Computed values

According to SG4, a (001) film of PdAu₂Cu₂Zn₂ (roughly 12 angstroms thick, using the ordered phase's crystallographic axes, outermost gold atoms replaced by indium) has an electronic DOS in a window of about ±0.2 eV centered on the Fermi energy of 0.357 states/eV per atom.